Simulation summary

Task: estimate the hybrid DFT (HSE06) result for C on O's site with added H near the interface of amorphous Al2O3 on β-Ga2O3(-201) (depth 3.4 Å in β-Ga₂O₃ (from interface 1)) (remark: one site in one model; includes a wider rearrangement of the stack; an unsure charge correction; its depth differs with its charge; the passivant doesn't stay bonded at the defect; not checked against measurements).
Answer: energy released on binding a free H atom, with the defect in charge state +4 both before and after 1.54 eV, binding energy (positive if bound) relative to a free H atom (Fermi level at the VBM of β-Ga2O3) 4.75 eV and binding energy (positive if bound) relative to a free H atom (Fermi level at mid-gap of β-Ga2O3) 2.65 eV

Q: What does ωB97M-V/SMD//B3LYP-D4 give for the first transition state in the aqueous cleavage of the Si-Si bond of SiH3-SiH3 (a cluster model of silicon) by OH⁻ (1 further explicit water, etchant at 1 mol/L, associative path; at this point: Si-O forms)?
A: The Wiberg bond index of the Si–Si bond to the leaving group is 1.01, the partial charge on the central Si from IAO population analysis is 0.43 e, the IAO partial charge of the leaving silicon atom is 0.39 e and the Wiberg bond index (WBI) for the incipient Si–O bond is 0.11.

Q: What does r2SCAN ΔSCF on r2SCAN+rVV10 geometries give for a C atom (in C9H17N2Zr; bonded to 3 H and N; C-N 1.47 Å) of the adsorbed product of the step O-H* + ZrCp(NMe2)3 → O-Zr(C5H5)(NMe2)2* + HNMe2 on HfO₂ (amorphous, 6.7 surface OH per nm²) (adsorption density 0.84 nm⁻²) (remark: its lab check passed, but had no case like this; one small patch, and a learned potential made the glass; the product may have lower forms)?
A: The C 1s binding energy (referenced to the vacuum level of the adsorbate-free surface, calibrated to one measured line) is 290.08 eV.

Task: estimate the ωB97M-V/SMD//B3LYP-D4 result for the reaction in which H₂SO₅ oxidizes the Si-Si bond of the silicon model cluster SiH(SiH₃)(OH)-SiH₃ in water (1 mol dm⁻³ preassociated etchant, 3 further water molecules treated explicitly, oxidation in more than one elementary step) (remark: this method missed its lab check).
Answer: ΔE_elec of the reactant complex vs. separated reactants -41.5 kJ mol⁻¹, TS1 electronic energy relative to infinitely separated reactants (Si-O bond forming, H transferring) 22.1 kJ mol⁻¹, electronic energy of the adduct intermediate relative to the separated reactants -8.1 kJ mol⁻¹ and electronic energy of the exit-channel complex relative to the separated-reactant asymptote -584.7 kJ mol⁻¹

Q: What does hybrid DFT (HSE06) give for a V_O–NH complex near the m-HfO₂(001)/a-SiO₂ interface (within monoclinic HfO₂, 0.7 Å away from interface no. 1) (remark: one site in one model; not checked against measurements)?
A: The free-radical NH binding energy (positive for binding), total charge +2 unchanged is 1.99 eV, the free-radical NH binding energy (positive for binding), total charge +1 unchanged is 3.64 eV, the free-radical NH binding energy (positive for binding), total charge 0 unchanged is 6.06 eV and the binding energy (positive if bound) relative to a free NH radical (Fermi level at mid-gap of monoclinic HfO2) is 3.31 eV.

Task: estimate the r2SCAN molecular dynamics result for the recoil ejection of OH from the surface of hydroxylated wurtzite ZnO(0001), with 5.6 bridging OH per nm² (one run with OH recoiling as a unit at an initial 4.499 eV along the outward normal, bound to the surface by 3 O–Zn bonds, its O starting 0.96 Å below the uppermost atom, 1.08 nm² supercell at 0 K).
Answer: Ek of OH normal to the surface (t = 7.74 fs) 3.80 eV, Ek of OH normal to the surface (t = 16.45 fs) 2.68 eV, Ek of OH normal to the surface (t = 25.45 fs) 1.91 eV, Ek of OH normal to the surface (t = 37.45 fs) 1.32 eV and Ek of OH normal to the surface (t = 50.95 fs) 1.02 eV

Q: What does PBE0-D3(BJ) on r2SCAN+rVV10 geometries give for the reaction Si-O + NH3 → Si-NH2 + H-O of one molecule with one Si-O bond in Zn₂SiO₄ in non-crystalline form (for cleavage of one typical Si–O bond of length 1.63 Å, Si center bound to 4 O, departing O bound to 1 Si and 2 Zn, angles at O of 124° and 129° to the bond) (remark: barely checked against measurements; a learned potential made the glass; other bonds change too; probably about 0.2 eV too low, to judge by coupled cluster on molecules; the search is unsure in glasses with a metal; the attacked bond doesn't fully break; counted from a lower form of the glass)?
A: The relative TS energy ΔETS (w.r.t. the gas-phase reactant and guest-free glass) is 1.97 eV.

Task: estimate the rev-vdW-DF2 result for the reaction SiClCH3* → CH3* + SiCl* on Si-terminated HfSi(210) (axes b < c < a).
Answer: d(C–Si) at the transition state for the bond being cleaved 3.10 Å, transition-state imaginary-mode wavenumber with immobile slab atoms, sign dropped 88 cm⁻¹, total net Bader charge of the adsorbed species in the TS geometry -0.95 e and zero-point vibrational energy correction to the forward reaction barrier -0.09 eV

Task: estimate the r2SCAN+rVV10 result for the band of the Si-O stretch of O bonded to Ga and Si (mixed with the Ga-O stretch of O bonded to Ga and Si; one mode per cell) at the reacting site before the step O-H* + O-SiH3* → (O)2SiH2* + H2 (earlier: SiH3(NiPr2) binds at O-H and loses NiPr2 as HNiPr2) on a-InGaZnO₄ terminated by OH at an areal density of 6.9 nm⁻² (in-plane cell area of 1.2 nm²) (remark: such values missed their lab check in r2SCAN+rVV10; one small patch, and a learned potential made the glass).
Answer: harmonic wavenumber 1019 cm⁻¹ and harmonic frequency ω of the deuterated analog (D for H) 1008 cm⁻¹

Task: estimate the HISS result for an O_C center in cubic diamond (carbon) (net spin moment: 0 μB for charge 0, 1 μB for charge -1) (remark: the spin is unsure; may be a broken-symmetry spin state; this method missed its lab check).
Answer: (0/1-) defect level above the top of the valence band 4.69 eV and (0/1-) defect level below the bottom of the conduction band 1.33 eV
In the lab, C60 (Fm-3m) shows a defect level below the conduction band of 0.3 eV (film, for O, acceptor-like recombination centre).

Q: What does TASK give for an O interstitial near where HfO₂ meets the (0001) face of GaN (0.3 Å into the GaN from interface 1, the Ga face, (0001), of GaN against HfO2, bonded to 1 Ga + 1 N at charge 0, bonded to 1 Ga + 2 Hf at charge -2) (remark: one site in one model; a metastable level in HSE06; the defect moves or rebonds away from this site; its depth differs with its charge; the same calculation in HSE06 missed its lab check)?
A: The thermodynamic charge-state transition energy (0/-1) from the valence band top of GaN is 1.15 eV and the thermodynamic charge-state transition energy (-1/-2) from the valence band top of GaN is 0.03 eV.

Q: What does DFT (r2SCAN) give for Ca migration by the vacancy mechanism in cubic Y2O3 (Ia-3) (path: the lowest for long-range travel, on Y's site, paired with a vacancy of Y, charge -4) (remark: the pair may not be bound; not checked against measurements)?
A: The activation energy for migration is 2.62 eV.